compound, space group, method, result
RhPtCuAl intermetallic, "F-43m, cubic", PBEsol, a-axis length 6.041 Å; density 11.70 g cm⁻³; average nearest-neighbor distance ⟨dNN⟩ 2.616 Å; smallest first-neighbour distance of platinum 2.616 Å; maximum distance from Pt to its first-shell neighbors 2.616 Å
nickel titanium oxide (Ni2TiO4), "Fd-3m, cubic", PET-OMat-S (machine-learned potential), bulk modulus K 178 GPa